{"formula": "Ni8Re", "sg": "I4/mmm", "xc": "r²SCAN", "average volume per atom [Å³ per atom]": 10.8}